Formula; Space group; System; Functional; Remark; Formation energy [eV per atom]; lab value
Ba4Pb3CrO12; P2/m; -; PBE+U; -; -2.20; -
CdSc2O4; Fd-3m; -; SevenNet-0 (machine-learned potential); -; -2.88; -
ordered CaCl1.5Br0.5; P-6m2; -; DFT (PBE); -; -2.21; -
Cd5SSe4; R-3m; -; PET-OMat-S (machine-learned potential); -; -0.48; -
ReMoS4; -; isolated sheet; DFT-LDA; -; -0.81; -
In2Ga3AlP6; Cm; -; DFT (PBE); -; -0.38; -
GeBiGaSe4; I-4m2; -; r2SCAN meta-GGA; doubtful: it includes the strain energy of another functional's geometry; -0.20; -
Ge2Ga2Te5; P-3m1; -; DFT-LDA; doubtful: it includes the strain energy of another functional's geometry; -0.12; -
Sc3In2Al3N8; C2/m; C2/m ordered phase, 67% dissimilar pairs; PET-OMAD-S+D3(BJ) (machine-learned potential); -; -1.24; -
Bi6Fe2Ti3O18; Cm; -; PBE+U; -; -2.22; -
Hf2S3Te; Ima2; -; MACE-MPA-0 (machine-learned potential); -; -1.38; -
NbTaSi; Ima2; -; optB88-vdW; doubtful: it includes the strain energy of another functional's geometry; -0.47; -
IrNiGeSi; P4mm; -; SevenNet-0 (machine-learned potential); -; -0.41; -
nickel monosilicide; Pmmn; -; DFT (PBE); -; -0.46; NiSi (Pnma): formation enthalpy -20.5 kcal/mol (298 K)
Cs3MgBr5; I4/mcm; -; DFT-LDA; -; -2.02; -
SnZr3Ge4; P-43m; -; MACE-MPA-0 (machine-learned potential); -; 0.29; -